Computed values

| formula | space group | method | remark | formation energy [eV/atom] |
|---|---|---|---|---|
| YLaO3 | R32 | r2SCAN+D3(BJ)-ATM | - | -3.75 |
| PdPt2Pb2 | R-3m | PET-OMat-S (machine-learned potential) | - | -0.14 |
| BaSrGe2O6 | Fm-3m | PBEsol+D3(BJ) | - | -2.51 |
| NiLuZn | P-62m, No. 189 | r²SCAN | - | -0.31 |
| Zn₂GeSiSb₃As | P1, No. 1 | GGA-PBEsol | - | 0.01 |
| RuIrNi2Si8 | P4/mmm | mBEEF | - | -0.35 |
| InGa5P4As2 | P3m1 | HSE | - | -0.44 |
| Mg₂SnPbPAs₃ | P1, No. 1 | LDA | doubtful: it includes the strain energy of another functional's geometry | -0.20 |
| Mg₂LaYSc₂Pt₄ | C222, No. 21 | r2SCAN+SOC | - | -1.03 |
| CuAgV₂O₆ | R3, No. 146 | GGA-PBEsol | - | -1.70 |
| La₂IrAg | P4/mmm, No. 123 | HSE | - | -0.45 |
| Mg₄VSbAs₆ | Cm, No. 8 | LDA | doubtful: it includes the strain energy of another functional's geometry | -0.17 |
| YZn₃Al₂ | P6/mmm, No. 191 | r2SCAN+SOC | - | -0.27 |
| Rb₂LiIrBr₆ | P-3m1, No. 164 | TM | - | -1.35 |
| ScTaTiFe₃ | I4/mmm, No. 139 | r²SCAN | - | -0.08 |
| Y2Pt3PdAl2 | P3m1 | GGA-PBEsol | - | -1.12 |